crystal, space group, method, result
intermetallic Sr2PtZn3Ga4, P-4m2, DFT-r2SCAN, interband imaginary permittivity ε″ at 3 eV 10; interband imaginary permittivity ε″ at 5 eV 5.6
Zn4MnSe4S, Imm2, DFT-r2SCAN, E_f -0.89 eV atom⁻¹
calcium nickel germanide Ca3Ni3Ge, Cmcm, DFT-r2SCAN, Ni 3d orbital occupancy per atom 9.0; normalized first moment of the occupied Ni 3d projected density of states about E_F -1.70 eV; Ge 4s orbital occupancy per atom 1.7; normalized first moment of the occupied Ge 4s projected density of states about E_F -8.92 eV; Ge 4p orbital occupancy per atom 3.6; normalized first moment of the occupied Ge 4p projected density of states about E_F -3.09 eV
GeF2, P212121, DFT-r2SCAN, r²SCAN bandgap excluding SOC 4.47 eV
Y3Ni2Zn9, Immm, DFT-r2SCAN, average partial charge on yttrium by Bader partitioning 1.65 e; average partial charge on nickel by Bader partitioning -0.56 e; average partial charge on zinc by Bader partitioning -0.43 e
yttrium scandium zirconium nitride Y2ScZrN4, P2/m, DFT-r2SCAN, resistivity–mean free path product along the worst axis 19.5 ×10⁻¹⁶ Ω m²
lithium gold bromide LiAuBr4, P2_1/c, r2SCAN+rVV10, electron band mass 0.93 m₀
barium gold bismuth antimonide Ba2Au4BiSb3, P-4m2, r2SCAN+rVV10, Re ε_r at 633 nm wavelength 4.1; imaginary permittivity ε″ at 633 nm 18
ZrTaGaC, P-6m2, DFT-r2SCAN, compression modulus 173 GPa
Ag2RbBr2Cl, P2_1/m, r2SCAN+rVV10, "electron DOS mass m_de 0.46 m₀; effective density of states for electrons at T = 300 K 7.9e+18 per cm³; energy separation to the next conduction band 2.42 eV; m_h* 4.9 m₀; m*_DOS,h 7.2 m₀; hole effective density of states (Nv) at 300 K 4.9e+20 per cm³"
C14H14Cl2N2O4, P-1, r2SCAN+rVV10, m_e*[100] 12 m₀; conduction-band effective mass at 3° to the b direction 41 m₀
lanthanum iridium germanide La6IrGe2, P-62m, DFT-r2SCAN, La 5d orbital occupancy per atom 2.2; normalized first moment of the occupied La 5d projected density of states about E_F -1.76 eV; La 4f orbital occupancy per atom 0.2; normalized first moment of the occupied La 4f projected density of states about E_F -1.46 eV; Ir 5d orbital occupancy per atom 7.9; normalized first moment of the occupied Ir 5d projected density of states about E_F -2.74 eV